DFT results

a dielectric-dependent hybrid+SOC predicts that β-AlGaO3/β-Al0.75Ga1.25O3 on β-Al0.25Ga1.75O3(010) (remark: this method failed a lab check: barrier for holes) has a hole barrier from the first layer into the second of -0.024 eV.